Simulation summary

* Ca4Bi4O8IBr2Cl (P1): HSE06 hybrid DFT (remark: doubtful: the cell and its end members may not have kept one structure) energy of mixing from Ca4Bi4O8IBr3 and Ca4Bi4O8ICl3 in the Cm structure 1.342 meV/atom